Calculated properties

With the study of doping limits (r2SCAN+rVV10, against HSE06's band edges), we obtain for Cu₂In₂TeS₃ (space group C2, no. 5) an n-type Fermi-level pinning position below the conduction band edge of -0.09 eV and a Fermi-level limit for hole doping, measured upward from the top of the valence band of -0.15 eV. With the study of doping limits (r2SCAN, against HSE06's band edges), we obtain for BiAlO3 (space group Pcca) an n-type Fermi-level pinning position below the conduction band edge of 0.32 eV. With the study of doping limits (r2SCAN, against HSE06's band edges), we obtain for TiSn2O6 (space group P42/mnm) an n-type Fermi-level pinning position below the conduction band edge of -0.54 eV, a Fermi-level limit for hole doping, measured upward from the top of the valence band of 1.03 eV and a lower of the two doping limits, each measured into the gap from its band edge of -0.54 eV. With the study of doping limits (r2SCAN, against HSE06's band edges), we obtain for pyrite-type MgTe₂ (space group Pa3̄, no. 205) an n-type Fermi-level pinning position below the conduction band edge of 0.51 eV, a Fermi-level limit for hole doping, measured upward from the top of the valence band of 0.00 eV and a lower of the two doping limits, each measured into the gap from its band edge of 0.00 eV. Calculations on Zn₂SnGeSb₄ (space group I4̄, no. 82) with the study of doping limits (r2SCAN, against HSE06's band edges) yield an n-type Fermi-level pinning position below the conduction band edge of 0.03 eV, a Fermi-level limit for hole doping, measured upward from the top of the valence band of -0.40 eV and a lower of the two doping limits, each measured into the gap from its band edge of -0.40 eV. With the study of doping limits (r2SCAN+rVV10, against HSE06's band edges), we obtain for TlCu3S2 (space group C2/m) an n-type Fermi-level pinning position below the conduction band edge of 0.74 eV and a Fermi-level limit for hole doping, measured upward from the top of the valence band of -0.38 eV. With the study of doping limits (r2SCAN, against HSE06's band edges), we obtain for chalcopyrite BeSnAs₂ (space group I4̄2d, no. 122) an n-type Fermi-level pinning position below the conduction band edge of 0.08 eV and a Fermi-level limit for hole doping, measured upward from the top of the valence band of -0.36 eV. Calculations on HgCd₄Te₅ (space group R3m, no. 160) with the study of doping limits (r2SCAN+rVV10, against HSE06's band edges) yield an n-type Fermi-level pinning position below the conduction band edge of -0.148 eV and a Fermi-level limit for hole doping, measured upward from the top of the valence band of -0.22 eV. With the study of doping limits (r2SCAN, against HSE06's band edges), we obtain for YP₅ (space group P2₁/m, no. 11) an n-type Fermi-level pinning position below the conduction band edge of -1.16 eV. With the study of doping limits (r2SCAN, against HSE06's band edges), we obtain for LiBa₂ReN₄ (space group P2₁/m, no. 11) an n-type Fermi-level pinning position below the conduction band edge of -0.97 eV, a Fermi-level limit for hole doping, measured upward from the top of the valence band of 1.07 eV and a lower of the two doping limits, each measured into the gap from its band edge of -0.97 eV. With the study of doping limits (r2SCAN, against HSE06's band edges), we obtain for Na₂MgSiO₄ (space group Pc, no. 7) an n-type Fermi-level pinning position below the conduction band edge of 0.02 eV and a Fermi-level limit for hole doping, measured upward from the top of the valence band of 1.42 eV. Calculations on CuAu-type InGaP₂ with the study of doping limits (r2SCAN, against HSE06's band edges) yield an n-type Fermi-level pinning position below the conduction band edge of -0.39 eV and a Fermi-level limit for hole doping, measured upward from the top of the valence band of -0.48 eV.